Pd<sub>5</sub>Mn<sub>3</sub> (Cmmm, no. 65), (2 2 1) facet by r²SCAN → r2SCAN-calculated energy of nondissociative adsorption of H<sub>2</sub>S -0.46 eV
PtPd<sub>5</sub>CrTe<sub>2</sub> (I4mm, no. 107), (0 0 1) facet by r²SCAN → r2SCAN-calculated energy of nondissociative adsorption of H<sub>2</sub>S -0.44 eV
Cu<sub>9</sub>Pd<sub>2</sub>La<sub>3</sub> (Immm, no. 71), (1 2 3) facet by r²SCAN → r2SCAN-calculated energy of nondissociative adsorption of H<sub>2</sub>S -0.64 eV
Pd5AlGe (P4/mmm), (112) surface by r²SCAN → r2SCAN-calculated energy of nondissociative adsorption of H<sub>2</sub>S -0.83 eV
Pd<sub>2</sub>Sm<sub>3</sub>Ge<sub>3</sub> (Cmcm, no. 63), (0 1 0) facet by r²SCAN → r2SCAN-calculated energy of nondissociative adsorption of H<sub>2</sub>S -0.75 eV
SmPdAl (Pnma), (101) surface by r²SCAN → r2SCAN-calculated energy of nondissociative adsorption of H<sub>2</sub>S -0.79 eV
SnPt<sub>7</sub>Si<sub>2</sub> (I4/mmm, no. 139), (0 0 1) facet by r²SCAN → r2SCAN-calculated energy of nondissociative adsorption of H<sub>2</sub>S -0.94 eV
NiCo<sub>2</sub>V (R-3m, no. 166), (0001) facet by r²SCAN → r2SCAN-calculated energy of nondissociative adsorption of H<sub>2</sub>S -0.63 eV
Fe2P-type Pd<sub>2</sub>Ge, (0001) facet by r²SCAN → r2SCAN-calculated energy of nondissociative adsorption of H<sub>2</sub>S -0.62 eV
TlPd<sub>5</sub>As (P4/mmm, no. 123), (1 1 2) facet by r²SCAN → r2SCAN-calculated energy of nondissociative adsorption of H<sub>2</sub>S -0.87 eV
Ni<sub>3</sub>Si<sub>4</sub> (C2/m, no. 12), (1 1 0) facet by r²SCAN → r2SCAN-calculated energy of nondissociative adsorption of H<sub>2</sub>S -0.45 eV
ZnPd<sub>2</sub>Ba<sub>3</sub> (Pnma, no. 62), (1 0 1) facet by r²SCAN → r2SCAN-calculated energy of nondissociative adsorption of H<sub>2</sub>S -0.42 eV
La8Pt17Sb14 (I4cm), (101) surface by r²SCAN → r2SCAN-calculated energy of nondissociative adsorption of H<sub>2</sub>S -0.84 eV
NiCoSi<sub>4</sub> (R-3m, no. 166), (0001) facet by r²SCAN → r2SCAN-calculated energy of nondissociative adsorption of H<sub>2</sub>S -0.16 eV
Ga<sub>2</sub>RuNi (P4/mmm, no. 123), (1 1 1) facet by r²SCAN → r2SCAN-calculated energy of nondissociative adsorption of H<sub>2</sub>S -0.86 eV
Pt<sub>3</sub>Sc<sub>2</sub>Si<sub>5</sub> (Ibam, no. 72), (1 0 1) facet by r²SCAN → r2SCAN-calculated energy of nondissociative adsorption of H<sub>2</sub>S -0.66 eV